Relaxed structures from a DFT study of N2O adsorbed on Rh(111) precovered with 1.9 (EtCp) per nm²

They can include metastable forms and reference structures, such as a clean host or a free molecule. Learned potentials proposed many of the starting structures, and made any amorphous part.

A slab (C21H27N2ORh100), relaxed in rev-vdW-DF2 with the first 50 atoms held:
151
Lattice="13.4753 0 0 -6.7377 11.67 0 0 0 25" pbc="T T F"
Rh 0 1.556 6
Rh 2.695 1.556 6
Rh 5.39 1.556 6
Rh 8.085 1.556 6
Rh 10.78 1.556 6
Rh -1.347 3.89 6
Rh 1.348 3.89 6
Rh 4.043 3.89 6
Rh 6.738 3.89 6
Rh 9.433 3.89 6
Rh -2.695 6.224 6
Rh 0 6.224 6
Rh 2.695 6.224 6
Rh 5.39 6.224 6
Rh 8.085 6.224 6
Rh -4.043 8.558 6
Rh -1.347 8.558 6
Rh 1.348 8.558 6
Rh 4.043 8.558 6
Rh 6.738 8.558 6
Rh -5.39 10.892 6
Rh -2.695 10.892 6
Rh 0 10.892 6
Rh 2.695 10.892 6
Rh 5.39 10.892 6
Rh 1.348 0.778 8.2
Rh 4.043 0.778 8.2
Rh 6.738 0.778 8.2
Rh 9.433 0.778 8.2
Rh 12.128 0.778 8.2
Rh 0 3.112 8.2
Rh 2.695 3.112 8.2
Rh 5.39 3.112 8.2
Rh 8.085 3.112 8.2
Rh 10.78 3.112 8.2
Rh -1.347 5.446 8.2
Rh 1.348 5.446 8.2
Rh 4.043 5.446 8.2
Rh 6.738 5.446 8.2
Rh 9.433 5.446 8.2
Rh -2.695 7.78 8.2
Rh 0 7.78 8.2
Rh 2.695 7.78 8.2
Rh 5.39 7.78 8.2
Rh 8.085 7.78 8.2
Rh -4.043 10.114 8.2
Rh -1.347 10.114 8.2
Rh 1.348 10.114 8.2
Rh 4.043 10.114 8.2
Rh 6.738 10.114 8.2
Rh 8.088 0.006 10.346
Rh -1.337 2.33 10.362
Rh 1.339 2.332 10.364
Rh 4.032 2.33 10.353
Rh 9.437 2.341 10.364
Rh 6.736 2.354 10.374
Rh -0.002 4.685 10.382
Rh 2.695 4.675 10.368
Rh 5.401 4.664 10.365
Rh 8.082 4.671 10.373
Rh 10.772 4.665 10.36
Rh -1.344 6.989 10.361
Rh 1.348 6.998 10.373
Rh 4.044 6.997 10.372
Rh 6.749 7.005 10.378
Rh 9.425 7.005 10.392
Rh -5.376 9.333 10.396
Rh -2.692 9.341 10.385
Rh 0.01 9.322 10.355
Rh 2.689 9.328 10.362
Rh 5.393 9.343 10.38
Rh -6.733 11.662 10.376
Rh -4.046 11.657 10.388
Rh -1.348 11.668 10.361
Rh 4.063 11.658 10.373
Rh 8.073 1.529 12.503
Rh 2.713 1.573 12.511
Rh 5.373 1.552 12.519
Rh 10.755 1.569 12.504
Rh -1.363 3.882 12.517
Rh 1.347 3.864 12.512
Rh 4.033 3.882 12.513
Rh -2.679 6.21 12.493
Rh 5.361 6.226 12.508
Rh -1.324 8.547 12.478
Rh 6.728 8.545 12.508
Rh 4.054 8.567 12.507
Rh 0.015 10.905 12.497
Rh 2.683 10.897 12.509
Rh -0.01 1.568 12.604
Rh 9.425 3.869 12.606
Rh 2.694 6.201 12.617
Rh -4.015 8.556 12.591
Rh -2.666 10.885 12.633
Rh 6.72 3.868 12.733
Rh -0.008 6.203 12.746
Rh 8.078 6.224 12.672
Rh 1.364 8.574 12.667
Rh -5.404 10.893 12.671
Rh 5.351 10.907 12.744
C -0.019 0.991 14.634
C 8.902 4.164 14.637
C 2.153 6.519 14.64
O -3.535 8.479 14.609
N -2.592 10.553 14.591
C 1.161 0.104 14.677
C 8.772 5.635 14.669
C 7.377 5.979 14.712
C -0.133 7.148 14.736
C 2.061 7.992 14.664
C 0.676 8.381 14.701
C 7.451 10.41 14.721
C 12.261 0.114 14.771
H 5.272 1.849 14.817
C 7.523 3.614 14.766
C 6.603 4.722 14.751
C 0.755 6.012 14.778
C 5.979 10.419 14.764
H 7.811 1.488 14.885
H 10.608 1.488 14.929
H -1.455 4.144 14.861
H 2.769 10.896 14.894
H 2.137 0.435 15.036
H 9.563 6.305 15.011
H 2.882 8.616 15.017
H 1.048 3.91 15.091
H 5.587 4.678 15.149
H 6.987 6.919 15.107
H -1.154 7.152 15.125
H 0.3 9.33 15.089
H -5.434 9.575 15.096
H 0.003 1.93 15.197
H 9.706 3.69 15.213
H 2.946 6.024 15.216
N -2.955 9.578 15.209
H 5.415 9.579 15.174
C 11.047 0.639 15.501
C 7.311 2.296 15.468
C 0.512 4.753 15.575
C 5.87 1.9 15.753
C -0.946 4.389 15.818
C 3.225 11.294 15.825
H 5.813 0.906 16.217
H -1.5 5.218 16.285
H 9.156 0.084 16.413
H 11.42 1.087 16.444
H 7.874 2.35 16.423
H 5.371 2.626 16.415
H 3.623 10.445 16.403
H -1.031 3.514 16.479
H 1.016 4.9 16.552

A slab (C21H27N2ORh100), relaxed in rev-vdW-DF2 with the first 50 atoms held:
151
Lattice="13.4753 0 0 -6.7377 11.67 0 0 0 25" pbc="T T F"
Rh 0 1.556 6
Rh 2.695 1.556 6
Rh 5.39 1.556 6
Rh 8.085 1.556 6
Rh 10.78 1.556 6
Rh -1.347 3.89 6
Rh 1.348 3.89 6
Rh 4.043 3.89 6
Rh 6.738 3.89 6
Rh 9.433 3.89 6
Rh -2.695 6.224 6
Rh 0 6.224 6
Rh 2.695 6.224 6
Rh 5.39 6.224 6
Rh 8.085 6.224 6
Rh -4.043 8.558 6
Rh -1.347 8.558 6
Rh 1.348 8.558 6
Rh 4.043 8.558 6
Rh 6.738 8.558 6
Rh -5.39 10.892 6
Rh -2.695 10.892 6
Rh 0 10.892 6
Rh 2.695 10.892 6
Rh 5.39 10.892 6
Rh 1.348 0.778 8.2
Rh 4.043 0.778 8.2
Rh 6.738 0.778 8.2
Rh 9.433 0.778 8.2
Rh 12.128 0.778 8.2
Rh 0 3.112 8.2
Rh 2.695 3.112 8.2
Rh 5.39 3.112 8.2
Rh 8.085 3.112 8.2
Rh 10.78 3.112 8.2
Rh -1.347 5.446 8.2
Rh 1.348 5.446 8.2
Rh 4.043 5.446 8.2
Rh 6.738 5.446 8.2
Rh 9.433 5.446 8.2
Rh -2.695 7.78 8.2
Rh 0 7.78 8.2
Rh 2.695 7.78 8.2
Rh 5.39 7.78 8.2
Rh 8.085 7.78 8.2
Rh -4.043 10.114 8.2
Rh -1.347 10.114 8.2
Rh 1.348 10.114 8.2
Rh 4.043 10.114 8.2
Rh 6.738 10.114 8.2
Rh 8.087 0.006 10.345
Rh -1.337 2.329 10.363
Rh 1.339 2.333 10.366
Rh 4.032 2.331 10.354
Rh 9.437 2.341 10.362
Rh 6.736 2.353 10.374
Rh -0.001 4.686 10.383
Rh 2.695 4.676 10.369
Rh 5.401 4.663 10.367
Rh 8.082 4.671 10.373
Rh 10.772 4.666 10.36
Rh -1.344 6.989 10.361
Rh 1.348 6.998 10.374
Rh 4.044 6.995 10.372
Rh 6.75 7.004 10.378
Rh 9.426 7.005 10.393
Rh -5.375 9.333 10.397
Rh -2.692 9.341 10.386
Rh 0.008 9.323 10.354
Rh 2.688 9.328 10.362
Rh 5.393 9.34 10.376
Rh -6.731 11.663 10.375
Rh -4.047 11.657 10.39
Rh -1.349 11.668 10.362
Rh 4.061 11.657 10.369
Rh 8.075 1.527 12.503
Rh 2.712 1.574 12.513
Rh 5.372 1.553 12.521
Rh 10.757 1.571 12.498
Rh -1.361 3.882 12.518
Rh 1.347 3.865 12.514
Rh 4.033 3.884 12.515
Rh -2.678 6.21 12.493
Rh 5.362 6.226 12.509
Rh -1.324 8.548 12.478
Rh 6.728 8.542 12.507
Rh 4.051 8.566 12.504
Rh 0.015 10.906 12.497
Rh 2.683 10.899 12.505
Rh -0.014 1.567 12.612
Rh 9.427 3.868 12.602
Rh 2.695 6.207 12.625
Rh -4.015 8.556 12.591
Rh -2.668 10.887 12.635
Rh 6.722 3.865 12.737
Rh -0.005 6.206 12.746
Rh 8.078 6.221 12.674
Rh 1.364 8.581 12.669
Rh -5.404 10.895 12.676
Rh 5.353 10.902 12.713
C -0.068 0.964 14.643
C 8.917 4.157 14.636
C 2.155 6.558 14.646
O -3.534 8.477 14.609
N -2.603 10.557 14.593
C 1.124 0.095 14.692
C 12.224 0.065 14.737
C 8.78 5.627 14.669
C 7.383 5.963 14.716
C -0.143 7.15 14.733
C 2.037 8.033 14.672
C 0.645 8.396 14.699
C 5.965 10.377 14.733
C 7.437 10.392 14.719
H 5.309 1.808 14.815
C 7.542 3.599 14.768
C 6.616 4.702 14.757
C 0.765 6.029 14.78
H 7.852 1.472 14.898
H -1.442 4.166 14.87
H 10.631 1.482 15.016
H 9.568 6.301 15.011
H 2.843 8.676 15.033
H 2.093 0.438 15.057
H 1.063 3.923 15.077
H 6.989 6.9 15.113
H -1.164 7.138 15.121
H 0.249 9.34 15.078
H 5.399 9.533 15.135
H -5.439 9.565 15.097
H -0.07 1.904 15.204
H 9.726 3.686 15.208
H 5.602 4.653 15.158
H 2.953 6.078 15.227
N -2.962 9.58 15.211
H 3.404 11.464 15.196
C 10.957 0.503 15.425
C 7.341 2.279 15.473
C 0.533 4.764 15.571
C 5.902 1.872 15.753
C -0.923 4.401 15.824
H 5.851 0.88 16.224
H -1.473 5.225 16.305
H 7.898 2.343 16.43
H 5.393 2.597 16.407
H -1.003 3.52 16.478
H 1.046 4.905 16.544
C 11.144 0.612 16.946
H 11.947 1.319 17.203
H 10.217 0.958 17.428
H 4.672 11.304 17.377

A slab (C21H27N2ORh100), relaxed in rev-vdW-DF2 with the first 50 atoms held:
151
Lattice="13.4753 0 0 -6.7377 11.67 0 0 0 25" pbc="T T F"
Rh 0 1.556 6
Rh 2.695 1.556 6
Rh 5.39 1.556 6
Rh 8.085 1.556 6
Rh 10.78 1.556 6
Rh -1.347 3.89 6
Rh 1.348 3.89 6
Rh 4.043 3.89 6
Rh 6.738 3.89 6
Rh 9.433 3.89 6
Rh -2.695 6.224 6
Rh 0 6.224 6
Rh 2.695 6.224 6
Rh 5.39 6.224 6
Rh 8.085 6.224 6
Rh -4.043 8.558 6
Rh -1.347 8.558 6
Rh 1.348 8.558 6
Rh 4.043 8.558 6
Rh 6.738 8.558 6
Rh -5.39 10.892 6
Rh -2.695 10.892 6
Rh 0 10.892 6
Rh 2.695 10.892 6
Rh 5.39 10.892 6
Rh 1.348 0.778 8.2
Rh 4.043 0.778 8.2
Rh 6.738 0.778 8.2
Rh 9.433 0.778 8.2
Rh 12.128 0.778 8.2
Rh 0 3.112 8.2
Rh 2.695 3.112 8.2
Rh 5.39 3.112 8.2
Rh 8.085 3.112 8.2
Rh 10.78 3.112 8.2
Rh -1.347 5.446 8.2
Rh 1.348 5.446 8.2
Rh 4.043 5.446 8.2
Rh 6.738 5.446 8.2
Rh 9.433 5.446 8.2
Rh -2.695 7.78 8.2
Rh 0 7.78 8.2
Rh 2.695 7.78 8.2
Rh 5.39 7.78 8.2
Rh 8.085 7.78 8.2
Rh -4.043 10.114 8.2
Rh -1.347 10.114 8.2
Rh 1.348 10.114 8.2
Rh 4.043 10.114 8.2
Rh 6.738 10.114 8.2
Rh 8.089 0.009 10.349
Rh -1.336 2.329 10.364
Rh 1.34 2.331 10.364
Rh 4.034 2.328 10.354
Rh 6.737 2.357 10.374
Rh 9.438 2.35 10.376
Rh -0.003 4.683 10.383
Rh 2.693 4.674 10.367
Rh 5.397 4.664 10.364
Rh 8.085 4.668 10.367
Rh 10.768 4.658 10.375
Rh -4.042 7.003 10.379
Rh -1.342 6.987 10.363
Rh 1.347 6.996 10.373
Rh 4.042 6.999 10.37
Rh 6.742 7.008 10.367
Rh -5.375 9.331 10.394
Rh -2.69 9.339 10.384
Rh 0.011 9.321 10.356
Rh 2.688 9.329 10.363
Rh 5.39 9.345 10.378
Rh -6.732 11.661 10.377
Rh -4.044 11.655 10.389
Rh -1.348 11.666 10.36
Rh 4.063 11.662 10.374
Rh 5.38 1.544 12.512
Rh 8.076 1.531 12.501
Rh 2.719 1.565 12.511
Rh 10.761 1.57 12.506
Rh -1.356 3.876 12.522
Rh 1.348 3.859 12.514
Rh 4.03 3.878 12.515
Rh -2.674 6.206 12.496
Rh 5.357 6.229 12.511
Rh -1.321 8.542 12.478
Rh 6.725 8.539 12.508
Rh 4.053 8.568 12.506
Rh 0.018 10.909 12.5
Rh 2.683 10.899 12.511
Rh -0.002 1.561 12.608
Rh 2.696 6.205 12.61
Rh 8.071 6.232 12.558
Rh -4.015 8.541 12.582
Rh -2.662 10.876 12.64
Rh 6.7 3.882 12.716
Rh 9.411 3.88 12.724
Rh 1.361 8.573 12.67
Rh -5.397 10.883 12.666
Rh 5.355 10.907 12.745
Rh 0 6.196 12.756
C 0.02 0.962 14.635
C 8.039 5.792 14.608
C 2.19 6.535 14.636
O -3.53 8.418 14.596
N -2.595 10.5 14.591
C 1.189 0.063 14.675
C 6.833 4.949 14.686
C 9.186 4.87 14.689
C 2.062 8.006 14.664
C 0.668 8.36 14.708
C 7.463 10.373 14.714
C 12.292 0.097 14.773
C 8.692 3.521 14.757
C 7.205 3.56 14.803
C 0.808 5.994 14.783
C -0.11 7.106 14.751
C 5.991 10.396 14.762
H 2.776 10.968 14.842
H 10.722 1.527 14.921
H -1.353 4.053 14.93
H 2.169 0.382 15.036
H 6.478 1.544 15.039
H 4.414 3.071 14.99
H 5.871 5.344 15.019
H 2.868 8.65 15.018
H 1.153 3.892 15.055
H 10.154 5.194 15.069
H 8.086 6.767 15.106
H -1.128 7.088 15.148
H 0.271 9.3 15.095
H -5.43 9.53 15.082
H 0.052 1.899 15.201
H 9.232 2.7 15.226
H 2.998 6.059 15.208
N -2.952 9.518 15.202
H 5.42 9.562 15.173
C 11.091 0.651 15.495
C 6.44 2.51 15.581
C 0.619 4.719 15.57
C 3.21 11.364 15.785
C 4.991 2.86 15.911
C -0.819 4.321 15.866
H 9.134 0.204 16.324
H 4.501 2.015 16.417
H -1.371 5.14 16.352
H 3.539 10.51 16.397
H 11.465 1.07 16.452
H 6.994 2.342 16.526
H -0.859 3.451 16.537
H 1.159 4.863 16.527
H 4.926 3.741 16.567

A slab (C21H27N2ORh100), relaxed in rev-vdW-DF2 with the first 50 atoms held:
151
Lattice="13.4753 0 0 -6.7377 11.67 0 0 0 25" pbc="T T F"
Rh 0 1.556 6
Rh 2.695 1.556 6
Rh 5.39 1.556 6
Rh 8.085 1.556 6
Rh 10.78 1.556 6
Rh -1.347 3.89 6
Rh 1.348 3.89 6
Rh 4.043 3.89 6
Rh 6.738 3.89 6
Rh 9.433 3.89 6
Rh -2.695 6.224 6
Rh 0 6.224 6
Rh 2.695 6.224 6
Rh 5.39 6.224 6
Rh 8.085 6.224 6
Rh -4.043 8.558 6
Rh -1.347 8.558 6
Rh 1.348 8.558 6
Rh 4.043 8.558 6
Rh 6.738 8.558 6
Rh -5.39 10.892 6
Rh -2.695 10.892 6
Rh 0 10.892 6
Rh 2.695 10.892 6
Rh 5.39 10.892 6
Rh 1.348 0.778 8.2
Rh 4.043 0.778 8.2
Rh 6.738 0.778 8.2
Rh 9.433 0.778 8.2
Rh 12.128 0.778 8.2
Rh 0 3.112 8.2
Rh 2.695 3.112 8.2
Rh 5.39 3.112 8.2
Rh 8.085 3.112 8.2
Rh 10.78 3.112 8.2
Rh -1.347 5.446 8.2
Rh 1.348 5.446 8.2
Rh 4.043 5.446 8.2
Rh 6.738 5.446 8.2
Rh 9.433 5.446 8.2
Rh -2.695 7.78 8.2
Rh 0 7.78 8.2
Rh 2.695 7.78 8.2
Rh 5.39 7.78 8.2
Rh 8.085 7.78 8.2
Rh -4.043 10.114 8.2
Rh -1.347 10.114 8.2
Rh 1.348 10.114 8.2
Rh 4.043 10.114 8.2
Rh 6.738 10.114 8.2
Rh 2.692 9.337 10.348
Rh 5.391 9.334 10.345
Rh 2.694 0.003 10.371
Rh 5.381 0.008 10.355
Rh 8.081 0.023 10.378
Rh 10.785 0.01 10.363
Rh 1.366 2.326 10.378
Rh 4.037 2.339 10.386
Rh 6.743 2.329 10.375
Rh 9.432 2.333 10.376
Rh 12.128 2.328 10.368
Rh -0.001 4.659 10.351
Rh 2.7 4.669 10.365
Rh 5.389 4.67 10.382
Rh 8.095 4.66 10.364
Rh 10.77 4.664 10.369
Rh -4.033 7.005 10.364
Rh -1.346 7.006 10.365
Rh 1.347 6.987 10.393
Rh 4.041 6.986 10.378
Rh 6.726 6.99 10.386
Rh -5.387 9.348 10.377
Rh -2.692 9.345 10.377
Rh -0.007 9.338 10.368
Rh -6.719 11.661 10.368
Rh -0.019 1.552 12.506
Rh 5.407 1.571 12.502
Rh -1.327 3.867 12.489
Rh 1.324 3.886 12.507
Rh 6.739 3.9 12.498
Rh 8.094 6.236 12.512
Rh -4.061 8.534 12.506
Rh 1.344 8.576 12.499
Rh 4.042 8.596 12.507
Rh 6.724 8.564 12.518
Rh -0.001 10.902 12.515
Rh 2.696 10.867 12.506
Rh 5.389 10.883 12.515
Rh 10.784 1.535 12.602
Rh 4.038 3.902 12.578
Rh -2.695 6.242 12.605
Rh -0.028 6.216 12.587
Rh -1.343 8.595 12.581
Rh -2.698 10.889 12.561
Rh 2.693 1.561 12.684
Rh 9.436 3.903 12.668
Rh 2.657 6.243 12.69
Rh 5.392 6.248 12.722
Rh 8.082 1.549 12.758
Rh -5.399 10.872 12.753
N -1.37 6.169 14.246
C 10.3 1.863 14.634
C 3.99 4.445 14.622
O -1.333 8.379 14.635
C -3.123 11.121 14.611
C 3.49 0.917 14.652
C 2.097 1.273 14.734
C 10.171 3.334 14.662
C 8.777 3.678 14.719
C 2.789 5.304 14.679
C 5.147 5.364 14.704
C 4.664 6.715 14.733
C 1.322 0.015 14.782
C 8.922 1.314 14.781
C 8.001 2.422 14.767
C 3.18 6.687 14.753
C -4.496 10.577 14.768
H -0.001 11.143 14.797
H -4.225 8.437 14.854
H 6.73 8.922 14.917
H 4.316 1.547 14.985
H 10.975 3.999 14.987
H 1.822 4.941 15.038
H 2.53 10.879 14.956
H 8.399 4.623 15.112
H 6.113 5.051 15.106
N -1.319 7.126 15.061
H 2.742 8.744 15.139
H -2.299 10.616 15.129
H 11.116 1.386 15.193
H 1.712 2.204 15.155
H 6.993 2.381 15.184
H 4.005 3.512 15.194
H 5.212 7.552 15.162
H 1.329 7.678 15.223
H -6.42 11.645 15.207
C 8.725 0.007 15.508
C 2.398 7.752 15.481
C -4.677 9.253 15.465
C 7.367 8.895 15.825
C 0.55 11.247 15.757
H 7.312 7.883 16.254
H 0.504 10.269 16.257
H 6.742 0.31 16.373
H -4.052 9.282 16.379
H 9.255 0.099 16.478
H 6.937 9.603 16.551
C 2.574 7.64 17.003
H 3.633 7.732 17.291
H 2.204 6.672 17.371
H 2.011 8.435 17.515

A slab (C21H27N2ORh100), relaxed in rev-vdW-DF2 with the first 50 atoms held:
151
Lattice="13.4753 0 0 -6.7377 11.67 0 0 0 25" pbc="T T F"
Rh 0 1.556 6
Rh 2.695 1.556 6
Rh 5.39 1.556 6
Rh 8.085 1.556 6
Rh 10.78 1.556 6
Rh -1.347 3.89 6
Rh 1.348 3.89 6
Rh 4.043 3.89 6
Rh 6.738 3.89 6
Rh 9.433 3.89 6
Rh -2.695 6.224 6
Rh 0 6.224 6
Rh 2.695 6.224 6
Rh 5.39 6.224 6
Rh 8.085 6.224 6
Rh -4.043 8.558 6
Rh -1.347 8.558 6
Rh 1.348 8.558 6
Rh 4.043 8.558 6
Rh 6.738 8.558 6
Rh -5.39 10.892 6
Rh -2.695 10.892 6
Rh 0 10.892 6
Rh 2.695 10.892 6
Rh 5.39 10.892 6
Rh 1.348 0.778 8.2
Rh 4.043 0.778 8.2
Rh 6.738 0.778 8.2
Rh 9.433 0.778 8.2
Rh 12.128 0.778 8.2
Rh 0 3.112 8.2
Rh 2.695 3.112 8.2
Rh 5.39 3.112 8.2
Rh 8.085 3.112 8.2
Rh 10.78 3.112 8.2
Rh -1.347 5.446 8.2
Rh 1.348 5.446 8.2
Rh 4.043 5.446 8.2
Rh 6.738 5.446 8.2
Rh 9.433 5.446 8.2
Rh -2.695 7.78 8.2
Rh 0 7.78 8.2
Rh 2.695 7.78 8.2
Rh 5.39 7.78 8.2
Rh 8.085 7.78 8.2
Rh -4.043 10.114 8.2
Rh -1.347 10.114 8.2
Rh 1.348 10.114 8.2
Rh 4.043 10.114 8.2
Rh 6.738 10.114 8.2
Rh 2.694 0.018 10.385
Rh 5.391 0.009 10.37
Rh 10.778 0.003 10.375
Rh 1.355 2.319 10.375
Rh 4.042 2.332 10.377
Rh 6.739 2.329 10.372
Rh 9.443 2.336 10.377
Rh 12.119 2.33 10.375
Rh -2.7 4.678 10.365
Rh 0.005 4.66 10.356
Rh 2.709 4.656 10.365
Rh 5.383 4.662 10.363
Rh 8.08 4.673 10.375
Rh -1.362 6.995 10.372
Rh 1.35 7.003 10.353
Rh 4.048 7.009 10.35
Rh 6.755 6.99 10.375
Rh 9.432 7.001 10.375
Rh -5.381 9.335 10.366
Rh -2.705 9.339 10.367
Rh -0.009 9.337 10.354
Rh 5.395 9.344 10.367
Rh 2.696 9.359 10.378
Rh 1.359 11.667 10.369
Rh 6.732 11.667 10.365
Rh 0.013 1.566 12.509
Rh 8.062 1.56 12.509
Rh -1.331 3.902 12.51
Rh 1.326 3.908 12.505
Rh 6.743 3.901 12.505
Rh 9.431 3.88 12.503
Rh 0.015 6.22 12.519
Rh 2.691 6.239 12.513
Rh 5.375 6.233 12.512
Rh 1.331 8.548 12.523
Rh 4.032 8.529 12.508
Rh -1.324 8.57 12.512
Rh 6.719 8.572 12.504
Rh -5.401 10.888 12.521
Rh -2.695 10.869 12.515
Rh -0.005 10.881 12.517
Rh 5.393 1.539 12.613
Rh -4.049 8.568 12.621
Rh 5.39 10.879 12.602
Rh 10.786 1.573 12.684
Rh 4.049 3.914 12.676
Rh -2.674 6.224 12.685
Rh 8.064 6.228 12.723
Rh 2.685 10.873 12.746
Rh 2.688 1.546 12.758
C 4.893 1.87 14.641
C -4.051 7.935 14.646
C 4.896 11.188 14.633
C 11.492 0.989 14.672
C 10.093 1.322 14.719
C 4.775 3.344 14.669
C 3.383 3.705 14.713
C -3.268 5.695 14.711
C 8.732 5.67 14.728
C 8.248 7.028 14.746
C -2.851 7.072 14.69
C 9.33 0.058 14.758
C 3.507 1.337 14.783
C 2.598 2.456 14.752
C 3.523 10.628 14.77
H 3.831 8.5 14.928
H 1.308 8.775 14.9
H -5.443 11.154 14.886
H 12.286 1.644 15.033
H 5.585 3.988 15.018
H 6.655 8.438 15.044
H 9.689 2.255 15.118
H 2.999 4.652 15.098
H 8.173 4.822 15.132
H -2.673 4.864 15.094
H -1.886 7.429 15.057
H -2.938 10.896 15.055
H 8.318 0.008 15.164
H 5.699 1.389 15.21
H 1.586 2.428 15.157
H 6.171 6.75 15.227
H -4.054 8.87 15.216
H 5.705 10.719 15.207
C 6.986 7.46 15.45
C 3.337 9.319 15.5
C 3.282 0.066 15.565
C 1.905 8.923 15.824
C -4.911 11.376 15.835
O 0.268 5.987 15.992
N -0.057 4.853 16.134
H 1.289 0.527 16.334
N -0.369 3.767 16.252
H 1.882 7.978 16.383
H 3.916 9.401 16.443
H 1.394 9.692 16.426
H 3.811 0.193 16.532
H -4.986 10.488 16.48
C 7.187 7.567 16.969
H 7.99 8.277 17.219
H 7.459 6.59 17.397
H 6.264 7.911 17.46

A slab (C21H27N2ORh100), relaxed in rev-vdW-DF2 with the first 50 atoms held:
151
Lattice="13.4753 0 0 -6.7377 11.67 0 0 0 25" pbc="T T F"
Rh 0 1.556 6
Rh 2.695 1.556 6
Rh 5.39 1.556 6
Rh 8.085 1.556 6
Rh 10.78 1.556 6
Rh -1.347 3.89 6
Rh 1.348 3.89 6
Rh 4.043 3.89 6
Rh 6.738 3.89 6
Rh 9.433 3.89 6
Rh -2.695 6.224 6
Rh 0 6.224 6
Rh 2.695 6.224 6
Rh 5.39 6.224 6
Rh 8.085 6.224 6
Rh -4.043 8.558 6
Rh -1.347 8.558 6
Rh 1.348 8.558 6
Rh 4.043 8.558 6
Rh 6.738 8.558 6
Rh -5.39 10.892 6
Rh -2.695 10.892 6
Rh 0 10.892 6
Rh 2.695 10.892 6
Rh 5.39 10.892 6
Rh 1.348 0.778 8.2
Rh 4.043 0.778 8.2
Rh 6.738 0.778 8.2
Rh 9.433 0.778 8.2
Rh 12.128 0.778 8.2
Rh 0 3.112 8.2
Rh 2.695 3.112 8.2
Rh 5.39 3.112 8.2
Rh 8.085 3.112 8.2
Rh 10.78 3.112 8.2
Rh -1.347 5.446 8.2
Rh 1.348 5.446 8.2
Rh 4.043 5.446 8.2
Rh 6.738 5.446 8.2
Rh 9.433 5.446 8.2
Rh -2.695 7.78 8.2
Rh 0 7.78 8.2
Rh 2.695 7.78 8.2
Rh 5.39 7.78 8.2
Rh 8.085 7.78 8.2
Rh -4.043 10.114 8.2
Rh -1.347 10.114 8.2
Rh 1.348 10.114 8.2
Rh 4.043 10.114 8.2
Rh 6.738 10.114 8.2
Rh 5.394 0 10.353
Rh 8.092 0.006 10.352
Rh -1.338 2.333 10.365
Rh 1.338 2.337 10.365
Rh 4.034 2.335 10.354
Rh 9.438 2.342 10.369
Rh 6.739 2.358 10.378
Rh -0.002 4.687 10.385
Rh 2.696 4.677 10.369
Rh 5.402 4.665 10.368
Rh 8.082 4.671 10.377
Rh 10.774 4.664 10.364
Rh -1.34 6.987 10.376
Rh 1.346 7 10.376
Rh 4.044 6.997 10.373
Rh 6.747 7.004 10.377
Rh 9.423 6.999 10.376
Rh -5.395 9.346 10.364
Rh -2.69 9.327 10.356
Rh 0.016 9.323 10.366
Rh 2.689 9.33 10.363
Rh 5.384 9.344 10.38
Rh -4.056 11.662 10.369
Rh 4.062 11.659 10.38
Rh 6.736 11.668 10.377
Rh 5.374 1.544 12.521
Rh 8.074 1.529 12.508
Rh 2.72 1.567 12.509
Rh 10.763 1.568 12.51
Rh -1.36 3.885 12.521
Rh 1.348 3.867 12.513
Rh 4.037 3.877 12.517
Rh -2.683 6.232 12.508
Rh 5.366 6.228 12.509
Rh 6.736 8.55 12.504
Rh -4.027 8.569 12.512
Rh -1.37 8.575 12.507
Rh 4.052 8.57 12.509
Rh -2.679 10.886 12.517
Rh -0.004 10.904 12.512
Rh 2.683 10.898 12.516
Rh -0.001 1.567 12.613
Rh 9.433 3.878 12.611
Rh 2.696 6.201 12.608
Rh 6.726 3.872 12.747
Rh 8.089 6.24 12.691
Rh 1.353 8.575 12.67
Rh -5.369 10.89 12.676
Rh -0.011 6.214 12.762
Rh 5.372 10.901 12.761
C 0.053 0.961 14.637
C 8.931 4.192 14.643
C 2.188 6.497 14.637
C 1.242 0.081 14.672
C 8.778 5.663 14.68
C 7.377 5.987 14.723
C 2.103 7.97 14.66
C 0.721 8.365 14.713
C -5.933 10.382 14.714
C 12.34 0.075 14.782
C 7.559 3.624 14.775
C 6.622 4.718 14.763
C 0.792 5.994 14.785
C -0.092 7.133 14.756
C 6.066 10.379 14.763
H 7.85 1.493 14.877
H 5.316 1.852 14.906
H -1.438 4.165 14.888
H 2.846 10.872 14.912
H 2.215 0.426 15.029
H 10.705 1.457 14.976
H 9.57 6.323 15.044
H 2.932 8.592 15.001
H 1.07 3.885 15.072
H 6.966 6.917 15.122
H 0.357 9.316 15.107
H -5.334 9.554 15.097
H 0.073 1.894 15.211
H 9.741 3.726 15.218
H 5.608 4.662 15.165
H 2.986 5.999 15.203
H -1.105 7.135 15.161
H 5.509 9.536 15.177
C 11.135 0.595 15.532
C 7.374 2.301 15.479
C 0.552 4.729 15.574
C 5.944 1.908 15.818
C -0.905 4.374 15.839
C 3.304 11.257 15.846
H 5.915 0.918 16.298
H -1.438 5.196 16.345
H 9.24 0.052 16.44
H 7.973 2.346 16.412
H 3.694 10.4 16.418
H 11.516 1.024 16.482
H 5.471 2.635 16.498
H -0.986 3.48 16.476
H 1.076 4.859 16.543
O 8.203 5.785 18.246
N 8.499 4.671 18.54
N 8.779 3.607 18.821
